First-principles data

Compound & Symmetry & Method & Result \\
\hline
C$_5$N$_2$S$_3$Cl$_3$ & #14 & r2SCAN+rVV10 & C 2p electron count per atom (filled states) 2.3; band center ε_2p − E$_{VBM}$ of occupied C states -6.77 eV; N 2p electron count per atom (filled states) 3.4; band center ε_2p − E$_{VBM}$ of occupied N states -5.12 eV; S 3p electron count per atom (filled states) 3.6; band center ε_3p − E$_{VBM}$ of occupied S states -4.97 eV \\
V3GaC & Cmcm & r2SCAN meta-GGA & V 3d electron count per atom (filled states) 3.9; centroid of the occupied V 3d PDOS (E$_F$ = 0) -2.17 eV; Ga 4s electron count per atom (filled states) 1.2; centroid of the occupied Ga 4s PDOS (E$_F$ = 0) -7.22 eV; Ga 4p electron count per atom (filled states) 2.6; centroid of the occupied Ga 4p PDOS (E$_F$ = 0) -3.00 eV \\
C6H10Cl2Cu2N2O2 & C2/c & r2SCAN+rVV10 & N 2p electron count per atom (filled states) 3.8; band center ε_2p − E$_{VBM}$ of occupied N states -5.64 eV; H 1s electron count per atom (filled states) 0.6; band center ε_1s − E$_{VBM}$ of occupied H states -5.87 eV; Cu 3d electron count per atom (filled states) 9.6; band center ε_3d − E$_{VBM}$ of occupied Cu states -1.51 eV \\
MnCoGe (manganese cobalt germanide) & #156 & r2SCAN meta-GGA & Mn 3d electron count per atom (filled states) 5.7; centroid of the occupied Mn 3d PDOS (E$_F$ = 0) -3.05 eV; Co 3d electron count per atom (filled states) 8.0; centroid of the occupied Co 3d PDOS (E$_F$ = 0) -2.10 eV; Ge 4s electron count per atom (filled states) 1.5; centroid of the occupied Ge 4s PDOS (E$_F$ = 0) -9.90 eV \\
CaZr$_4$N$_5$ (calcium zirconium nitride) & #71 & r2SCAN meta-GGA & Zr 4d electron count per atom (filled states) 2.4; centroid of the occupied Zr 4d PDOS (E$_F$ = 0) -4.22 eV; N 2p electron count per atom (filled states) 4.2; centroid of the occupied N 2p PDOS (E$_F$ = 0) -4.64 eV \\
Sc$_2$SbO & #59 & r2SCAN meta-GGA & O 2p electron count per atom (filled states) 4.9; centroid of the occupied O 2p PDOS (E$_F$ = 0) -6.69 eV \\
tetragonal europium orthovanadate & #141 & r2SCAN meta-GGA & O 2p electron count per atom (filled states) 4.8; band center ε_2p − E$_{VBM}$ of occupied O states -2.18 eV \\
K$_3$CeU$_2$Se$_6$ (potassium cerium uranium selenide) & #12 & r2SCAN+rVV10 & K 3p electron count per atom (filled states) 6.0; band center ε_3p − E$_{VBM}$ of occupied K states -14.89 eV; Ce 5d electron count per atom (filled states) 1.7; Ce 4f electron count per atom (filled states) 1.3; band center ε_4f − E$_{VBM}$ of occupied Ce states -0.49 eV; U 6d electron count per atom (filled states) 2.0 \\
FrHTe & #38 & r2SCAN+rVV10 & H 1s electron count per atom (filled states) 1.0; band center ε_1s − E$_{VBM}$ of occupied H states -7.63 eV; Te 5s electron count per atom (filled states) 1.9; band center ε_5s − E$_{VBM}$ of occupied Te states -10.25 eV; Te 5p electron count per atom (filled states) 4.8; band center ε_5p − E$_{VBM}$ of occupied Te states -1.49 eV \\
intermetallic NbRuPtZn & #119 & r2SCAN meta-GGA & Zn 3d electron count per atom (filled states) 9.9; centroid of the occupied Zn 3d PDOS (E$_F$ = 0) -7.45 eV \\
Co$_3$Ge$_4$ (cobalt germanide) & #62 & r2SCAN meta-GGA & Co 3d electron count per atom (filled states) 8.0; centroid of the occupied Co 3d PDOS (E$_F$ = 0) -1.88 eV; Ge 4s electron count per atom (filled states) 1.4; centroid of the occupied Ge 4s PDOS (E$_F$ = 0) -9.22 eV; Ge 4p electron count per atom (filled states) 2.8; centroid of the occupied Ge 4p PDOS (E$_F$ = 0) -4.41 eV \\
LiAcTeO5 & C2/c & r2SCAN meta-GGA & Te 5p electron count per atom (filled states) 1.2; band center ε_5p − E$_{VBM}$ of occupied Te states -5.09 eV; O 2p electron count per atom (filled states) 5.0; band center ε_2p − E$_{VBM}$ of occupied O states -1.97 eV \\
Ta$_9$NbSeS$_3$ & #99 & r2SCAN+rVV10 & Ta 5d electron count per atom (filled states) 4.0; centroid of the occupied Ta 5d PDOS (E$_F$ = 0) -2.32 eV; Nb 4d electron count per atom (filled states) 4.3; centroid of the occupied Nb 4d PDOS (E$_F$ = 0) -3.05 eV; Se 4p electron count per atom (filled states) 4.3; centroid of the occupied Se 4p PDOS (E$_F$ = 0) -5.10 eV \\
BaAu2Zn & Pnma & r2SCAN meta-GGA & Ba 5p electron count per atom (filled states) 6.0; centroid of the occupied Ba 5p PDOS (E$_F$ = 0) -13.98 eV; Au 5d electron count per atom (filled states) 9.8; centroid of the occupied Au 5d PDOS (E$_F$ = 0) -4.63 eV; Zn 3d electron count per atom (filled states) 10; centroid of the occupied Zn 3d PDOS (E$_F$ = 0) -7.55 eV \\
BaBiO2(NO3) & Cm & r2SCAN meta-GGA & N 2p electron count per atom (filled states) 1.8; band center ε_2p − E$_{VBM}$ of occupied N states -9.00 eV; O 2p electron count per atom (filled states) 4.8; band center ε_2p − E$_{VBM}$ of occupied O states -3.26 eV \\
MnAm(SeO3)2Cl & P-1 & r2SCAN+U & Se 4p electron count per atom (filled states) 2.1; band center ε_4p − E$_{VBM}$ of occupied Se states -6.12 eV; Cl 3p electron count per atom (filled states) 5.6; band center ε_3p − E$_{VBM}$ of occupied Cl states -3.02 eV; O 2p electron count per atom (filled states) 4.8; band center ε_2p − E$_{VBM}$ of occupied O states -4.06 eV \\
CrTiWO$_6$ (chromium titanium tungsten oxide) & #102 & r2SCAN+U & Cr 3d electron count per atom (filled states) 4.0; band center ε_3d − E$_{VBM}$ of occupied Cr states -2.81 eV; Ti 3d electron count per atom (filled states) 1.8; band center ε_3d − E$_{VBM}$ of occupied Ti states -4.84 eV; W 5d electron count per atom (filled states) 3.2; band center ε_5d − E$_{VBM}$ of occupied W states -4.81 eV \\
Tl$_4$CeS$_4$ (thallium cerium sulfide) & #12 & r2SCAN+rVV10 & Tl 6s electron count per atom (filled states) 1.8; band center ε_6s − E$_{VBM}$ of occupied Tl states -4.18 eV; Tl 6p electron count per atom (filled states) 1.0; Ce 5d electron count per atom (filled states) 2.1; Ce 4f electron count per atom (filled states) 1.0; band center ε_4f − E$_{VBM}$ of occupied Ce states -1.08 eV \\
La$_3$OsO$_8$ (lanthanum osmium oxide) & #2 & r2SCAN meta-GGA & O 2p electron count per atom (filled states) 4.7; band center ε_2p − E$_{VBM}$ of occupied O states -3.07 eV \\
SnGe$_2$Br$_6$ & #164 & r2SCAN+rVV10 & Sn 5s electron count per atom (filled states) 2.0; band center ε_5s − E$_{VBM}$ of occupied Sn states -4.96 eV; Sn 5p electron count per atom (filled states) 1.5; Ge 4s electron count per atom (filled states) 2.0; band center ε_4s − E$_{VBM}$ of occupied Ge states -6.34 eV; Ge 4p electron count per atom (filled states) 1.6 \\
Hf$_2$TaTe$_6$ (hafnium tantalum telluride) & #12 & r2SCAN+rVV10 & Hf 5d electron count per atom (filled states) 2.9; Ta 5d electron count per atom (filled states) 3.9; centroid of the occupied Ta 5d PDOS (E$_F$ = 0) -2.99 eV; Te 5s electron count per atom (filled states) 1.8; centroid of the occupied Te 5s PDOS (E$_F$ = 0) -11.45 eV; Te 5p electron count per atom (filled states) 4.3 \\
intermetallic Y$_5$Mn$_2$Bi & #140 & r2SCAN meta-GGA & Y 4d electron count per atom (filled states) 2.2; centroid of the occupied Y 4d PDOS (E$_F$ = 0) -1.27 eV; Mn 3d electron count per atom (filled states) 5.5; centroid of the occupied Mn 3d PDOS (E$_F$ = 0) -2.88 eV; Bi 6s electron count per atom (filled states) 1.6; centroid of the occupied Bi 6s PDOS (E$_F$ = 0) -11.19 eV \\
La$_2$Pt$_4$AuSi$_3$ (lanthanum platinum gold silicide) & #115 & r2SCAN meta-GGA & Au 5d electron count per atom (filled states) 9.6; centroid of the occupied Au 5d PDOS (E$_F$ = 0) -4.86 eV; Si 3p electron count per atom (filled states) 2.8; centroid of the occupied Si 3p PDOS (E$_F$ = 0) -3.87 eV \\
intermetallic MgNbZnIn & #47 & r2SCAN meta-GGA & In 5p electron count per atom (filled states) 2.8; centroid of the occupied In 5p PDOS (E$_F$ = 0) -3.24 eV \\
intermetallic YNi$_4$ZnGa$_2$ & #166 & r2SCAN meta-GGA & Y 4d electron count per atom (filled states) 2.1; centroid of the occupied Y 4d PDOS (E$_F$ = 0) -2.02 eV; Ni 3d electron count per atom (filled states) 8.9; centroid of the occupied Ni 3d PDOS (E$_F$ = 0) -1.84 eV; Zn 3d electron count per atom (filled states) 9.9; centroid of the occupied Zn 3d PDOS (E$_F$ = 0) -7.53 eV \\
Cs5PTe & P4/mmm & r2SCAN+rVV10 & Te 5p electron count per atom (filled states) 5.3; band center ε_5p − E$_{VBM}$ of occupied Te states -2.31 eV \\
Tl$_4$HfS$_4$ (thallium hafnium sulfide) & #2 & r2SCAN+rVV10 & Tl 6s electron count per atom (filled states) 1.8; band center ε_6s − E$_{VBM}$ of occupied Tl states -4.18 eV; Tl 6p electron count per atom (filled states) 1.1; Hf 5d electron count per atom (filled states) 2.5; S 3p electron count per atom (filled states) 4.6; band center ε_3p − E$_{VBM}$ of occupied S states -2.14 eV \\
Cs$_2$NaUOF$_5$ & #107 & r2SCAN+U & O 2p electron count per atom (filled states) 4.7; band center ε_2p − E$_{VBM}$ of occupied O states -3.11 eV; F 2p electron count per atom (filled states) 5.6; band center ε_2p − E$_{VBM}$ of occupied F states -5.53 eV \\
Ni8RhIr2 & C2/m & r2SCAN meta-GGA & Ni 3d electron count per atom (filled states) 8.7; centroid of the occupied Ni 3d PDOS (E$_F$ = 0) -2.31 eV; Rh 4d electron count per atom (filled states) 8.4; centroid of the occupied Rh 4d PDOS (E$_F$ = 0) -3.08 eV; Ir 5d electron count per atom (filled states) 8.0; centroid of the occupied Ir 5d PDOS (E$_F$ = 0) -3.64 eV \\
Sr3W2O9 & C2/c & r2SCAN meta-GGA & W 5d electron count per atom (filled states) 3.1; band center ε_5d − E$_{VBM}$ of occupied W states -4.15 eV; O 2p electron count per atom (filled states) 5.0; band center ε_2p − E$_{VBM}$ of occupied O states -2.19 eV \\
TiCrAlC (titanium chromium aluminum carbide) & #186 & r2SCAN meta-GGA & Ti 3d electron count per atom (filled states) 2.9; centroid of the occupied Ti 3d PDOS (E$_F$ = 0) -2.57 eV; Cr 3d electron count per atom (filled states) 5.1; centroid of the occupied Cr 3d PDOS (E$_F$ = 0) -2.52 eV; Al 3p electron count per atom (filled states) 2.3; centroid of the occupied Al 3p PDOS (E$_F$ = 0) -3.19 eV \\
Zr$_5$AlSb$_3$ (zirconium aluminum antimonide) & #193 & r2SCAN meta-GGA & Zr 4d electron count per atom (filled states) 3.3; centroid of the occupied Zr 4d PDOS (E$_F$ = 0) -2.16 eV; Al 3p electron count per atom (filled states) 2.2; centroid of the occupied Al 3p PDOS (E$_F$ = 0) -2.78 eV; Sb 5s electron count per atom (filled states) 1.5; centroid of the occupied Sb 5s PDOS (E$_F$ = 0) -10.41 eV \\